formula  space group  system  theory  remark  result
Al(N(CH3)2)F2 on the Al-terminated Ni2Al3(10-11) surface  -  -  r2SCAN+rVV10//rev-vdW-DF2  the same calculation in rev-vdW-DF2 missed its lab check on binding energies  harmonic-oscillator adsorption free energy at 10 Pa, 200 °C -1.71 eV; harmonic-oscillator adsorption free energy at 10 Pa, 300 °C -1.42 eV; harmonic-oscillator adsorption free energy at 10 Pa, 400 °C -1.14 eV
gas-phase electron-impact dissociative ionization of AsCl2(hmds) to AsCl2⁺ + hmds, with 2 electrons outgoing  -  hmds: bis(trimethylsilyl)amido  B2GP-PLYP-D3(BJ)//ωB97X-D3(BJ)  not checked against measurements  reaction threshold energy from thermochemistry at 0 K 11.94 eV
Ge(100)-(2×1) with the dangling bond of each dimer atom saturated by H  -  band of the bend of GeH bonded to three Ge (2 modes per cell) at the reacting site before the step Ge-H* + Hf(NEtMe)4 → Ge-NEtMe* + HfH(NEtMe)3, A_cell = 1.3 nm²  DFT-PBEsol  not checked against measurements; rough, from few k-points  I_IR per cell (in-plane, x + y) 1100 km/mol
zinc-blende GaAs  F-43m  O on As's site next to interstitial H, charge 0, C3v symmetry, local vibrational mode: the 2nd highest of 4, shared by the defect's O and H, 2-fold degenerate  PBEsol at r2SCAN's lattice  the cell may be too small  harmonic mode frequency ω (64-site supercell, Brillouin zone sampled at one point) 445 cm^-1
NiCl2 + N2O → NiOCl2 + N2 (O transfer, gas phase)  -  -  PBE0-D3(BJ) on a saddle from the learned potential OrbMol-v2  not checked against measurements; DFT didn't confirm this saddle; a far lower saddle may exist  E(TS) − E(separated reactants), triplet path 200.1 kJ/mol
wurtzite GaN  -  magnesium on the gallium site complexed with cadmium on the gallium site, charge 0, spin 1, about Cs symmetry, nucleus: Ga with 4 N at 1.93 to 1.96 Å, 5.2 Å from the atom with the most spin  DD-PBE0 on HSE06 geometries  -  ⁶⁹Ga quadrupole coupling constant 9.52 MHz; site spin magnetisation (Voronoi-cell integration) -0.003 electrons
aqueous-phase ligand exchange [Cd(C2O4)(H2O)4] + C2O4²⁻ → [Cd(C2O4)2(H2O)2]²⁻ + 2 H2O  -  ligand, in any protonation state: oxalate  ωB97M-V/SMD//B3LYP-D4 with 12 explicit outer waters  this method missed its lab check; the method's mean absolute error on like measurements is 2.5 log units  base-10 logarithm of the binding constant K at 25 °C 2.0; ΔG°_rxn(25 °C) -11.6 kJ/mol
monoclinic HfO2  -  tantalum on the hafnium site complexed with nitrogen on the oxygen site, charge +1, spin 1/2, on the O site with 3 Hf at a mean 2.08 Å, about C1 symmetry, nucleus: N with 1 Ta at 2.02 Å and 2 Hf at 2.16 to 2.22 Å, part of the defect and with the most spin  DFT-HSE06  this charge is never the stable one  smallest-magnitude principal value of the ¹⁴N hyperfine tensor -17.0 MHz; intermediate-magnitude principal value of the ¹⁴N hyperfine tensor -17.7 MHz; largest-magnitude principal component of the nitrogen-14 hyperfine interaction 91.7 MHz; core-polarization contribution to the ¹⁴N isotropic hyperfine coupling constant -36.9 MHz
cubic GaAl3P4  #215  iodine on the phosphorus site, atomically ordered alloy  DFT-r2SCAN  -  iodine Bader net charge at a total defect charge of +2 -0.75 e; iodine Bader net charge at a total defect charge of 0 -0.83 e
solid Re(C7H11)(CO)3 (C7H11 has SMILES C=C(C)[CH-]C(=C)C)  -  hypothetical molecular crystal, P21/m, primitive cell containing 2 f.u., structure prototype: the Mn analog  rev-vdW-DF2  this method missed its lab check on differences between like compounds; melting and decomposition are ignored; this method overstates metal-organics' vapor pressures, on average over tenfold; this functional's sublimation energies depend on the pseudopotentials  decimal logarithm of the saturated vapour pressure in Pa at 25 °C -0.3; decimal logarithm of the saturated vapour pressure in Pa at 75 °C 2.0; decimal logarithm of the saturated vapour pressure in Pa at 125 °C 3.7; subl. temp. (VP = 1 mmHg) 351 K
reaction Si2Cl6* → 2 SiCl3* on Ni-terminated δ-Ni2Si(100) (axes b < a < c) precovered with 3.8 Cl per nm²  -  lateral cell area: 1.05 nm²  harmonic transition-state theory on RPBE//rev-vdW-DF2  the barrier may be too high, as the path starts above the reactants' lowest state; the surface itself rearranges; the layer rearranges into a higher form than its reference, and a lower one may exist; any barrier to entering the layer is left out; only an estimate, as no saddle converged; may be too fast, as any rise to the separated fragments isn't counted  log10 of the reactive sticking probability at 300 °C, assuming no blocking by the layer -21.1
a Si dangling bond (backed by two Si and one Ge) with added F near the interface of nitrided SiO2 on Si0.75Ge0.25(110) strained to Si  -  0.7 Å into the Si0.75Ge0.25 from interface 1  DFT-HSE06  one site in one model; the site was built around H, so may be tight; a lower structure may be missing; not checked against measurements  E_b(F) at constant q = 0 (vs. free F atom, E_b > 0 means bound) 5.59 eV; E_b vs. free F atom (E_F = E_V of Si0.75Ge0.25, positive when bound) 5.59 eV; energy cost of removing the bound F as a free atom with E_F at mid-gap of Si0.75Ge0.25 5.59 eV; fluorine binding energy referenced to the isolated atom in the n-type limit (Fermi energy at the CBM of Si0.75Ge0.25, positive if favorable) 5.38 eV
W(110)-(2×1) with 0.5 ML of O in threefold hollow sites  -  surface W atom (bonded to O and 10 W, and to Cl of the adsorbate; 1.1 Å below the adsorbate-free surface's top heavy atom; one of 2 alike) beside the adsorbed product of the step MoO2Cl2 → MoO2Cl* + Cl*, adsorption density 0.88 nm⁻²  RPBE ΔSCF on r2SCAN+rVV10 geometries  its lab check passed, but had no case like this; the product may have lower forms  BE(W 4f7/2) relative to the Fermi edge with single-line experimental calibration 31.57 eV; XPS chemical shift of W 4f7/2 from the substrate component 0.18 eV
freestanding (100)-oriented Hf0.5Zr0.5O2 thin film 6 cation layers thick, cut from the ferroelectric orthorhombic Pca2_1 phase  -  2 H2O adsorbed for every 26 Å² of each face, alternately stacked Hf and Zr planes, polar direction parallel to c  LDA on r2SCAN+rVV10 geometries  the same calculation in r2SCAN+rVV10 missed its lab check; the bare film is only metastable  energy of adsorption on the initially bare film, per H2O (negative when energetically favoured) -1.829 eV
gaseous Nb(iPr)F4  -  name: tetrafluoro(isopropyl)niobium  binary-encounter-Bethe (BEB) theory on Hartree-Fock orbitals with an ωB97M-V threshold  not checked against measurements  total electron-impact ionization cross section Q_ion(100 eV) 14.2 Å²; total electron-impact ionization cross section Q_ion(200 eV) 12.5 Å²; total electron-impact ionization cross section Q_ion(500 eV) 7.92 Å²; total electron-impact ionization cross section Q_ion(1000 eV) 4.97 Å²
amorphous GaZnO_x (Ga/Zn = 1/1)  -  36 Ga atoms, pristine, quenched model 6  DFT-r2SCAN  not checked against measurements; a learned potential made the glass  atom-to-atom spread (1σ) of the initial-state Ga 1s shift 0.26 eV; most negative Ga 1s core-level binding-energy shift from the average (initial-state approximation) -0.44 eV; initial-state E_B,max − ⟨E_B⟩ for the Ga 1s level of these atoms 0.69 eV
diamond cubic Si  -  nickel interstitial complexed with a substitutional bismuth dopant, spin-polarized, total moment 0 μB at charge state +1 and 1 μB at charge state 0  HISS  the pair isn't bound at some charges; depends on the cell's size  ΔQ (+1/0) 0.46 amu^½ Å; largest atom displacement on changing charge state, +1/0 0.04 Å
4H-SiC  #186  chlorine on the carbon site complexed with boron on the carbon site, energetically preferred configuration in each charge state  DFT-r2SCAN  not checked against measurements  lowest eigenvalue of the elastic dipole tensor in charge state 0 (positive for lattice expansion) 20.4 eV; P_2 (q = 0), elastic dipole tensor eigenvalue with P_1 ≤ P_2 ≤ P_3 (positive for expansion) 23.2 eV; elastic dipole tensor, max. principal value (q = 0, > 0 for expansion) 27.6 eV
(2×2)-O_fcc/Pt(111) at θ_O = 0.25  -  surface Pt atom (bonded to 9 Pt, and to C of the adsorbate; 1.0 Å below the adsorbate-free surface's top heavy atom) beside the adsorbed product of the step RuCp2 → C10H9Ru* + H* (RuCp2 dissociates at a C-H bond of a ring), adsorption density 0.94 nm⁻²  RPBE ΔSCF on r2SCAN+rVV10 geometries  its lab check passed, but had no case like this; the program warned about the relaxation's electronic state; the product may have lower forms  BE(Pt 4f7/2) relative to the Fermi edge with single-line experimental calibration 71.68 eV; XPS chemical shift of Pt 4f7/2 from the substrate component 0.62 eV
Sn segregant at the coincidence interface between Ir(111) and β-Si3N4(0001)  -  1 solute per 1.60 nm², 25:3 surface unit cell match, twist angle 30°, Si3N4 strain 3.2% and 3.2%  DFT-r2SCAN  this method missed its lab check; an idealized interface, with no sites tried inside the Si3N4; the fracture surfaces are metastable; includes a transfer of charge that parted faces wouldn't have  Rice-Wang strengthening energy per solute atom (positive = strengthening, negative = embrittling), solute remaining on the Si3N4 surface 0.65 eV; ΔW_sep/A, solute on the Si3N4 fracture surface 0.07 J/m^2
amorphous Al2O3 with an amorphous ZrO2 overlayer  -  Zr atom (bonded to 5 O at 2.03 to 2.14 Å; 2.1 Å from the defect's centre; 0.9 Å into the amorphous ZrO2 from the interface) at an O vacancy (charge 0; 1.9 Å into the amorphous ZrO2 from the interface) in a stack  PBEsol ΔSCF on HSE06 geometries  atoms' shifts narrowly missed their lab check; one small model of the interface  Zr 3d core-level shift relative to the same atom in the defect-free structure -0.96 eV; contribution of initial-state effects to the zirconium 3d XPS shift compared with the same atom without the defect -0.36 eV; screening part of the defect-induced Zr 3d core-level shift (same atom, with vs. without the defect) -0.60 eV
gas-phase protolysis Cu(acac)2 + HN(CH3)2 → Cu(N(CH3)2)(acac) + Hacac  -  Hacac: acetylacetone (enol), acac: acetylacetonate  PBE0-D3(BJ)//ωB97X-D3(BJ)  the same calculation in ωB97M-V missed its lab check on activation energies; the saddle lies below the separated products  enthalpy barrier at 298 K with respect to the free reactants on the doublet potential energy surface 69.2 kJ/mol
rhombohedral YOF  #166  gold interstitial  r2SCAN with HSE06 band edges  a lower state may be missing; the guest may have taken a host atom's site; spin-orbit coupling matters here, and is left out; less sure for a partly filled d or f shell; the host's gap may be too narrow  transition level (+/-) above E_v 4.20 eV; transition level (+/-) below E_c 2.44 eV
the aqueous oxidation of the Si-H bond of SiH3-H by ClO⁻  -  3 further explicit waters, etchant at 1 mol/L, an alternative to the lowest path found, one-step oxidation  r2SCAN-D4/SMD//B3LYP-D4  this method missed its lab check; only the oxidant's O transfer was searched, and its Cl transfer may be much faster  Gibbs free energy barrier at 25 °C (largest rise from the reactants or any preceding minimum) 50.2 kJ/mol
wurtzite AlN  -  native nitrogen interstitial complexed with hafnium on the aluminum site, charge 0, atom: Al with 5 N at 1.90 to 1.93 Å, 1.9 Å from the defect  r2SCAN ΔSCF  such values missed their lab check, which had only other elements  ΔE_B(Al 2p) relative to the perfect crystal -0.18 eV; initial-state term of ΔE_B(Al 2p) (defective minus perfect crystal) -0.14 eV; core-hole screening component of the aluminum 2p XPS chemical shift vs. the defect-free crystal -0.04 eV
CHCHCH adsorbed on the (100) facet of NiAl with Al as the terminating layer  -  -  optB88-vdW//rev-vdW-DF2  the same calculation in rev-vdW-DF2 missed its lab check  ΔE_form (ref. CH4(g) and H2(g)) 1.60 eV
non-polar orthorhombic (Pbcn) HfO2 with uncompensated vacancies on 3.12% of the O sites  -  clamped to the polar phase's (111) plane at +2% biaxial strain, in its own lowest orientation, Hf32O62 cell  DFT-r2SCAN  not checked against measurements  shortest pseudocubic lattice parameter 5.000 Å; middle pseudocubic lattice parameter 5.184 Å; maximum pseudocubic lattice parameter 5.547 Å
a regular Ge-O bond near the interface of Al2O3 on Ge(001)  -  0.1 Å into the amorphous Al2O3 from interface 1, the upper (001) face of Ge against Al2O3, total charge 0, reaction: Ge-O + H2 → Ge-H + H-O  DFT-HSE06  one path at one site in one model; not checked against measurements  initial-state energy relative to the isolated neutral site and gas-phase H2 0.17 eV; saddle-point energy relative to the neutral site and H2 at infinite separation 0.83 eV; relative energy of the final state (zero: separated neutral site and H2 gas molecule) 0.19 eV
SiCl4* dissociation to SiCl3* + Cl* on the (111) face of Si-terminated CoSi2 carrying 1.8 PF3 per nm²  -  lateral cell area: 1.12 nm²  harmonic transition-state theory on optB88-vdW//rev-vdW-DF2  the same calculation in rev-vdW-DF2 missed its lab check on clean surfaces' barriers; may be too fast, as any rise to the separated fragments isn't counted  log10 of the forward rate constant in s⁻¹ at 200 °C -1.5; log10 of the forward rate constant in s⁻¹ at 300 °C 1.0; log10 of the forward rate constant in s⁻¹ at 400 °C 2.7; log10 of the reactive sticking probability at 300 °C, assuming no blocking by the layer -9.4
the reaction Rh(acac)(cod)* → Rh(acac)* + cod* on Rh(111) precovered with 1.3 acac per nm²  -  1.57 nm² cell, acac: acetylacetonate, cod: 1,5-cyclooctadiene  r2SCAN+rVV10//rev-vdW-DF2  the same calculation in rev-vdW-DF2 missed its lab check on clean surfaces' barriers; the slab's lower magnetic state isn't used  reaction barrier measured from the adsorbed reactant 2.47 eV; TS energy vs. gas-phase reactant -0.58 eV
amorphous InZnO_x (In/Zn = 1/1)  -  Zn atom (bonded to 4 O at 1.92 to 2.04 Å), pristine, quenched model 5  DFT-r2SCAN  such values missed their lab check; a learned potential made the glass  ⁶⁷Zn quadrupolar coupling constant C_Q 21.3 MHz; η (EFG) 0.80
O diffusion along the Σ5(210)[001] symmetric tilt GB in bcc Mo  -  -  DFT-PBEsol  the same calculation in r2SCAN missed its lab check; the path in the bulk is nearly flat, and its top is unsure  activation energy difference relative to bulk diffusion, along the easiest direction 0.71 eV